Simulation summary

Formula; Symmetry; System; Method; Net spin moment of the cell [μB]; Largest spin moment on one atom [μB]
trigonal Mg3H4O5; No. 164; neutral H monovacancy (site 1 of 2), 48-atom host supercell; PBE+D3(BJ); 1.006; 0.512